Simulation summary

formula, symmetry, theory, remark, result, lab value
Ni3Ir, Pnma, DFT (r2SCAN), -, largest local moment 0.91 μB; saturation magnetization 0.67 T; Fermi-level spin polarization magnitude 53 %; energy of the lowest non-ferromagnetic order relative to the ferromagnetic state 43 meV per magnetic atom, -
FeNb₃Se₆, P6₃22, DFT (r2SCAN), -, largest local moment 3.24 μB; saturation magnetization 0.00 T; Fermi-level spin polarization magnitude 0.00 %; energy of the lowest non-ferromagnetic order relative to the ferromagnetic state -6 meV per magnetic atom, -
YMn₈Fe₄, Cm, DFT (r2SCAN), -, largest local moment 3.58 μB; saturation magnetization 0.09 T; Fermi-level spin polarization magnitude 11 %; energy of the lowest non-ferromagnetic order relative to the ferromagnetic state -165 meV per magnetic atom, -
Mn₁₅Ni₁₆Sn, Fm-3m, DFT (r2SCAN), -, largest local moment 3.80 μB; saturation magnetization 2.08 T; Fermi-level spin polarization magnitude 51 %; energy of the lowest non-ferromagnetic order relative to the ferromagnetic state 21 meV per magnetic atom, -
Ba₅Ir₄VO₁₈, P1, DFT (r2SCAN), the magnetic order is undecided, largest local moment 0.95 μB; saturation magnetization 0.03 T; energy of the lowest non-ferromagnetic order relative to the ferromagnetic state -39 meV per magnetic atom, -
CoIr, P-6m2, DFT (r2SCAN), -, largest local moment 2.16 μB; saturation magnetization 1.17 T; Fermi-level spin polarization magnitude 43 %; energy of the lowest non-ferromagnetic order relative to the ferromagnetic state 47 meV per magnetic atom, -
GdHfB₄, P6/mmm, DFT (r2SCAN), -, largest local moment 7.07 μB; saturation magnetization 0.00 T; Fermi-level spin polarization magnitude 0.00 %; energy of the lowest non-ferromagnetic order relative to the ferromagnetic state -13 meV per magnetic atom, -
normal spinel manganese gallium oxide, -, hybrid DFT (HSE06), -, largest local moment 4.05 μB; saturation magnetization 0.00 T; energy of the lowest non-ferromagnetic order relative to the ferromagnetic state -24 meV per magnetic atom, "ordered moment 3.6 μB (spinel, for Mn, Mn2+ on tetrahedral A sites, neutron diffraction)"
ZnCr2O4, Fd-3m, r²SCAN+rVV10, -, largest local moment 2.40 μB; saturation magnetization 0.00 T; energy of the lowest non-ferromagnetic order relative to the ferromagnetic state -41 meV per magnetic atom, -
CaNi5, P6/mmm, DFT (r2SCAN), -, largest local moment 0.63 μB; saturation magnetization 0.38 T; Fermi-level spin polarization magnitude 69 %; energy of the lowest non-ferromagnetic order relative to the ferromagnetic state 30 meV per magnetic atom, -
FeTa₂S₆, C2/m, r²SCAN+U+rVV10, the magnetic order is undecided, largest local moment 3.49 μB; saturation magnetization 0.00 T, -
Zr₂PtAl₃, R-3m, DFT (r2SCAN), -, largest local moment 0.33 μB; saturation magnetization 0.00 T; Fermi-level spin polarization magnitude 0.00 %; energy of the lowest non-ferromagnetic order relative to the ferromagnetic state -10 meV per magnetic atom, -